Computed values

PBEsol on HSE06 geometries predicts that an indium substitutional on gallium complexed with a zinc substitutional on gallium in β-Ga2O3 (charge 0, spin 1/2, on the Ga site with 4 O at a mean 1.84 Å and the Ga site with 6 O at a mean 2.00 Å, about Cs symmetry, nucleus: Zn with 4 O at 1.88 to 2.02 Å, part of the defect, 2.02 Å from the atom with the most spin) (remark: the isotropic part lacks core polarization) has an isotropic part of the zinc-67 hyperfine coupling of -18.6 MHz and a b(⁶⁷Zn) (hyperfine convention A∥ = a + 2b) of 5.27 MHz.
r2SCAN+rVV10 gives the band of the Si-N stretch of NH2 bonded to Hf and Si (3 modes per cell) at the reacting site after the step N-H* + HfI4 → N-HfI3* + HI on NH2/NH-terminated β-Si3N4(0001) (6.0 NH2 nm⁻², 6.0 NH nm⁻²) (in-plane cell area of 1.5 nm²) (remark: such values missed their lab check in r2SCAN+rVV10; the product may have lower forms) an intensity-weighted average harmonic wavenumber of 815 cm-1 and a harmonic wavenumber after deuteration (H → D) of 791 cm-1.
rev-vdW-DF2 predicts that the reaction Cu(hfac)(cod)* + O* → Cu(hfac)* + cyclo[CH(O)CH2CH2CHCHCH2CH2CH]* on Cu(111) (cod: 1,5-cyclooctadiene, hfac: hexafluoroacetylacetonate) (remark: the saddle is only one stage's, and another may be higher; the barrier may be far too high, as the path may not begin at the reactant's lowest pose; DFT didn't follow the whole path) has a stretched Cu-C bond length in the TS geometry (bond breaking) of 2.10 Å, a d(C–O) at the transition state for the incipient bond of 1.96 Å, an abs(ν_imag) at the TS, rigid slab of 396 cm-1, a net QTAIM charge on the adsorbate in the transition state of -1.64 e and an E_ZPE(TS) − E_ZPE(IS) of -0.13 eV.
PBEsol on HSE06 geometries gives a beryllium substitutional on gallium complexed with an iron substitutional on gallium in wurtzite GaN (P63mc, No. 186) (-1 charge state, S = 5/2, symmetry close to C1) an integrated spin density summed over all Be sites of 0.02 electrons, an integrated spin density summed over all Fe sites of 3.83 electrons, an integrated spin density summed over all Ga sites of 0.17 electrons and an integrated spin density summed over all N sites of 0.98 electrons.
PBEsol on r2SCAN geometries predicts that a zinc substitutional on vanadium in hexagonal VN (P-6m2, No. 187) (chemical potentials bounded by the elemental phases or spontaneous vacancy formation, competing compounds not considered) (remark: not checked against measurements; a structure wasn't relaxed in its final electronic state) has a defect formation energy of dissolved Zn, V-rich chemical potentials, bulk Zn reference of 4.86 eV and a defect formation energy of dissolved Zn, N-rich chemical potentials, bulk Zn reference of 2.10 eV.
r2SCAN+rVV10 gives the band of the Si-O stretch of OH bonded to Si (mixed with the motion of the slab's own bonds; the higher in wavenumber of 2 such; one mode per cell) at the reacting site after the step O-H* + SiMe3(NMe2) → O-SiMe3* + HNMe2 on α-quartz SiO2(0001) with 9.7 geminal silanols per nm² (1.4 nm² cell) (remark: not checked against measurements; the product may have lower forms) an infrared intensity I⊥ (per cell, field perpendicular to the surface plane) of 0.1 km/mol.
DFT-PBEsol predicts that randomly placed Ru atoms on W sites in W (Im-3m) (12.0 per 100 lattice sites) has a minimum Ru–Ru nearest-neighbor distance of 2.75 Å, a smallest separation between any ruthenium atom and its nearest tungsten neighbour of 2.56 Å and a minimum W–W nearest-neighbor distance of 2.62 Å.
transition-state theory on r2SCAN+rVV10 predicts that the reaction Sb(CH3)3(g) → Sb(CH3)2* + CH3* (dissociative adsorption; Sb(CH3)2 goes to the As atom and CH3 to the In atom) at two bonded surface atoms (bare In and bare As) on clean InAs(110) (1.57 nm² cell) (remark: this method missed its lab check on barriers; a higher saddle may lie on the way) has a log10 of the reaction rate per free site in s⁻¹ from the gas at 1 Torr and 400 °C of -6.8, a log10 of the reaction rate per free site in s⁻¹ from the gas at 1 Torr and 550 °C of -5.4, a log10 of the reaction rate per free site in s⁻¹ from the gas at 1 Torr and 700 °C of -4.3, a lg(k/s⁻¹), adsorbed state → TS, at 400 °C of -1.7, a lg(k/s⁻¹), adsorbed state → TS, at 550 °C of 0.9 and a lg(k/s⁻¹), adsorbed state → TS, at 700 °C of 2.7.
HSE06 on r2SCAN geometries predicts that an In atom (bonded to 5 O; 3.84 Å from the defect) at an O vacancy (charge +2; the missing O was bonded to 2 In and 2 Ga; nearest metals Ga at 2.0 Å, Ga at 2.1 Å, In at 2.6 Å, In at 2.7 Å and In at 3.6 Å) in amorphous In-Ga oxide (In:Ga = 3:1) (remark: such values missed their lab check, which had only other elements; a learned potential made the glass) has a ¹¹⁵In NQCC (C_Q) of 212 MHz.
DFT-PBEsol predicts that perovskite BaTiO3 with 1 La for Ba and 1 Ga for Ti in 8 formula units (one quasi-random cell, stress-free, space group R3m, pseudocubic axes a ≤ b ≤ c) (remark: the same calculation in PBEsol on the r2SCAN+rVV10 structure missed its lab check) has an ε∞,aa of 6.01, an ε∞ along b of 6.01 and a high-frequency dielectric constant along c of 6.01.
r2SCAN molecular dynamics predicts that one impact of a neutral 25 eV C atom on bare monoclinic HfO2(-111) (incident along the normal, on a line that passes 0.80 Å from O 1.2 Å below the top and 1.59 Å from Hf 1.2 Å below the top, slab at 0 K, depths below the host's highest atom, negative above it) (remark: the total energy wasn't well conserved; one trajectory, not a mean) has a potential energy change at 0.4 fs of -0.13 eV, a potential energy change at 3.6 fs of -0.31 eV, a potential energy change at 6.7 fs of -0.55 eV, a potential energy change at 9.8 fs of -0.69 eV, a potential energy change at 12.9 fs of -0.53 eV and a potential energy change at 16 fs of 5.27 eV.
DD-r2SCAN predicts that a nitrogen substitutional on oxygen complexed with a tin substitutional on indium in bixbyite In2O3 (energetically preferred configuration in each charge state) (remark: the pair may not be bound; not checked against measurements) has a minimum principal component of the elastic dipole tensor, charge state +2, Fermi level at the valence band maximum (positive for expansion) of -5.4 eV, a middle of the three eigenvalues of the elastic dipole P, charge state q = +2, Fermi level pinned at the VBM, P > 0 for expansion of 1.6 eV and a largest elastic dipole eigenvalue at charge +2, Fermi energy at the valence-band maximum (positive if the lattice expands) of 8.4 eV.
RPBE//rev-vdW-DF2 predicts that incoming Si atom adsorbed on Ru(0001) with 12.6 Si per nm² already on the surface (in-plane cell area 1.59 nm²) (remark: the same calculation in rev-vdW-DF2 missed its lab check on clean surfaces; the layer has a lower arrangement that the search missed; the search may have missed a lower arrangement of the layer; the clean surface's cell may differ in width) has a ΔE_ads relative to the clean surface (positive = weaker adsorption) of 0.27 eV.
rev-vdW-DF2 predicts that IrF6 adsorbed on the Ir(211) surface precovered with 5.5 × 10^14 H atoms/cm² (in-plane cell area 1.09 nm²) has a nearest surface Ir distance from adsorbate F of 2.16 Å and a maximum Ir–F bond distance in the adsorbate of 2.00 Å.
LC-ωPBE-D3(BJ)/SMD//B3LYP-D4 predicts that the aqueous cleavage of the Sc-O bond of ScCl2(H2O)-OSc(OH)2(H2O) (a cluster model of Sc2O3) by F⁻ (3 further explicit waters, etchant at 1 mol/L, a path on which the metal first binds the new group) (remark: this method missed its lab check; the change with temperature is unreliable; another path, with a much lower barrier, may be taken instead; the metal has fewer neighbors than in many solids, so may react far more easily than its film; the metal may hold too few waters; ωB97M-V's barriers on metals are below measured ones; forms with a further bridge, which can be much lower, were left out) has a decadic logarithm of the Eyring–Polanyi rate per bond in s⁻¹ at 80 °C with etchant at 1 mol dm⁻³ of 5.6.
DFT-r2SCAN predicts that Y at the Σ7 (321)[-111] symmetric tilt grain boundary in bcc Mo (1 solute atom per 0.93 nm²) (remark: only its sign was checked against measurements) has a free-surface minus interface segregation energy per solute atom (Rice-Wang, negative = embrittling), with the most stable site on either fracture surface of -1.32 eV and a ΔW_sep per unit area with the solute on its preferred fracture surface, at the most stable site of -0.23 J/m^2.
ωB97M-V//ωB97X-D3(BJ) gives electron-induced charge-separating dissociation of the isolated MoO2Cl2(THF) complex into MoO2Cl2⁻ and THF⁺, with the electron scattered (thf: tetrahydrofuran) (remark: not checked against measurements) a minimum energy thermochemically required for the reaction at 0 K of 7.02 eV.
collision-limit rate theory on ωB97M-V//ωB97X-D3(BJ) predicts that the gas-phase protolysis Mo(NH2)Cl3 + NH3 → Mo(NH2)2Cl2 + HCl (remark: this method missed its lab check on rates; no saddle was found, and the real rate may be far lower; the pair may be trapped as a complex) has a log10 P_rxn per collision (upper limit, 100 °C, high-P limit) of -7.9, a log10 P_rxn per collision (upper limit, 200 °C, high-P limit) of -6.2, a log10 P_rxn per collision (upper limit, 300 °C, high-P limit) of -5.2 and a log10 P_rxn per collision (upper limit, 400 °C, high-P limit) of -4.4.
DD-r2SCAN predicts that Al on Sn's site next to Sb on Sn's site in rutile SnO2 (P42/mnm) (in its lowest form at each charge) (remark: the supercell may bias an open shell's anisotropy; not checked against measurements) has a minimum principal component of the elastic dipole tensor, charge state +1, Fermi level at the valence band maximum (positive for expansion) of -21.2 eV, a middle of the three eigenvalues of the elastic dipole P, charge state q = +1, Fermi level pinned at the VBM, P > 0 for expansion of -16.7 eV and a largest elastic dipole eigenvalue at charge +1, Fermi energy at the valence-band maximum (positive if the lattice expands) of -3.9 eV.
rev-vdW-DF2 gives AlH(dmap) adsorbed on Ni(111) (dmap: 1-dimethylamino-2-propoxide) (remark: this method missed its lab check; some starts fell apart, so it may be short-lived) a formation energy with Al(s), CH4(g), H2O(g), NH3(g) and H2(g) as reference species of 2.34 eV.
CCSD(T) with measured sublimation enthalpies and rev-vdW-DF2's formation energy of the solid gives the reaction NiCp(NO)(g) + Al(CH3)3(g) → NiAl(s) + CpH(g) + CO(g) + 1/2 N2(g) + 2 CH4(g) a ΔH_rxn(298 K) of -3.56 eV.
ωB97X-D3(BJ) gives the gas-phase reaction Ir(Me-amd)(CO) + SiH2Cl2 → IrH(Me-amd)(SiHCl2)(CO) (Me-amd: N,N'-dimethylacetamidinate) a Hirshfeld atomic charge q(Ir) in the product of 0.13 e.
ωB97X-D3(BJ) predicts that the gas-phase ligand exchange AlH2F + BH3 → AlH3 + BH2F has a molar reaction entropy ΔrS at T = 298 K and p = 1 bar of 0.6 J/(mol K) and a zero-point energy difference (products minus reactants) of -1.3 kJ mol⁻¹.
r2SCAN on HSE06 geometries predicts that Mg on B's site next to a vacancy of B in BN (F-43m) (charge -1, spin 1/2, about C1 symmetry, nucleus: N with 4 B at 1.55 to 1.58 Å, 2.42 Å from the atom with the most spin) (remark: the ground state is unsure) has a ¹⁴N NQCC of 0.14 MHz and a Voronoi spin population of the atom of 0.037 electrons.